DFT results

Calculations on chalcopyrite magnesium germanium arsenide (temperature: 100) with HSE06 yield a phonon thermal conductivity along c at 100 K from Boltzmann transport calculations with the HSE06 hybrid functional of 69.54 W m-1 K-1.
Calculations on MgGeP2 in I-42d (temperature: 100) with HSE06 yield a phonon thermal conductivity along c at 100 K from Boltzmann transport calculations with the HSE06 hybrid functional of 118.37 W m-1 K-1.